First-principles data

At the HSE level, the AlN2Sc (100) surface (P4/nmm, No. 129) (12.3 Å thick film) shows an average nearest-neighbor distance ⟨dNN⟩ of 2.003 Å, a distance between the top and bottom atomic planes of the slab of 10.71 Å and a minimum nearest-neighbour distance of 1.932 Å.

According to r²SCAN, the Rh3ScY2 (100) surface (Cmmm, No. 65) (9.4 Å thick film) has an average nearest-neighbor distance ⟨dNN⟩ of 2.800 Å, a distance between the top and bottom atomic planes of the slab of 7.330 Å and a minimum nearest-neighbour distance of 2.672 Å.

According to r²SCAN, the In2NTi2 (11-20) surface (R-3m, No. 166) (7.8 Å thick film) has an average nearest-neighbor distance ⟨dNN⟩ of 2.350 Å, a distance between the top and bottom atomic planes of the slab of 6.595 Å and a minimum nearest-neighbour distance of 1.934 Å.

According to r²SCAN, the Au8Pt (001) surface (I4/mmm, No. 139) (8.1 Å thick film) has an average nearest-neighbor distance ⟨dNN⟩ of 2.829 Å, a distance between the top and bottom atomic planes of the slab of 6.166 Å and a minimum nearest-neighbour distance of 2.812 Å.

According to r2SCAN+D3(BJ), a two-dimensional crystal of Mo3NbS8 (Cm, No. 8) (number of layers: 2) has an average nearest-neighbor distance ⟨dNN⟩ of 2.405 Å, a vertical distance between the top and bottom atoms of 9.160 Å and a mean interlayer spacing ⟨d⟩ of 6.025 Å.

According to HSE, the CdMgTe3Zn (010) surface (Cm, No. 8) (4.5 Å thick film) has an average nearest-neighbor distance ⟨dNN⟩ of 2.642 Å, a distance between the top and bottom atomic planes of the slab of 2.714 Å and a minimum nearest-neighbour distance of 2.574 Å.

At the r²SCAN level, the RuScTa2 (100) surface (Immm, No. 71) (9.5 Å thick film) shows an average nearest-neighbor distance ⟨dNN⟩ of 2.619 Å, a distance between the top and bottom atomic planes of the slab of 8.334 Å and a minimum nearest-neighbour distance of 2.535 Å.

According to r²SCAN, the Al3Pt2 (11-20) surface (P-3m1, No. 164) (4.2 Å thick film) has an average nearest-neighbor distance ⟨dNN⟩ of 2.515 Å, a distance between the top and bottom atomic planes of the slab of 2.087 Å and a minimum nearest-neighbour distance of 2.509 Å.